Simulation summary

At the r2SCAN+rVV10 level, perfluoropentacene (C<sub>22</sub>F<sub>14</sub>) shows a crystallographic density D<sub>x</sub> of 2.34 g/cm^3, an energy relative to competing phases of 304 meV per atom and a cohesive energy of 5.74 eV/atom.